{"compound": "Cu₅GaO₃S", "space_group": "#14", "method": "r²SCAN+rVV10", "magnetization M [μB per atom]": 0.00}
{"compound": "Tl2BeSnTe4", "space_group": "I-42m", "method": "r²SCAN+rVV10", "crystallographic density Dx [g cm⁻³]": 7.08, "energy above the convex hull of competing phases [meV atom⁻¹]": 28, "cohesion energy [eV atom⁻¹]": 3.08}
{"compound": "SrPtSe₂", "space_group": "#12", "method": "r2SCAN meta-GGA", "crystallographic density Dx [g cm⁻³]": 6.87, "energy above the convex hull of competing phases [meV atom⁻¹]": 234, "cohesion energy [eV atom⁻¹]": 4.28}
{"compound": "Fe₄Co₉Be₃", "space_group": "#123", "method": "revTPSS", "magnetization M [μB per atom]": 1.44}
{"compound": "CuSc₃O₆", "space_group": "#162", "method": "r2SCAN meta-GGA", "mean atomic volume [Å3/atom]": 12.1}
{"compound": "TiIn₂C", "space_group": "#156", "method": "r2SCAN meta-GGA", "mean atomic volume [Å3/atom]": 18.3}
{"compound": "Cr₃BeP₂", "space_group": "#26", "method": "r2SCAN meta-GGA", "formation energy from the elements [eV atom⁻¹]": -0.38}
{"compound": "Gd₂MoO₅", "space_group": "#87", "method": "r2SCAN meta-GGA", "maximum local magnetic moment [μ_B]": 6.87, "net magnetization [T]": 0.00, "energy gain of the FM state over the most stable alternative spin configuration [meV per magnetic atom]": -13.5}
{"compound": "MnVO₄", "space_group": "#74", "method": "r²SCAN+U", "bulk elastic modulus [GPa]": 129}
{"compound": "Sc₂S₃", "space_group": "#70", "method": "r²SCAN+rVV10", "theoretical band-gap energy [eV]": 1.30, "experimental value": "band gap 2.8 eV"}
{"compound": "Sc₆Os₇Al₁₆", "space_group": "#225", "method": "r2SCAN meta-GGA", "magnetization M [μB per atom]": 0.00}
{"compound": "V₂Pd₄Au", "space_group": "#12", "method": "r2SCAN meta-GGA", "bulk elastic modulus [GPa]": 170}